Fe2Ni3Ga3Ge2 in Cmcm / PBE / largest spin moment on one atom 1.230 μB
CaSrFeBiO6 in F-43m, No. 216, at 4 GPa / HSE06 / largest spin moment on one atom 3.181 μB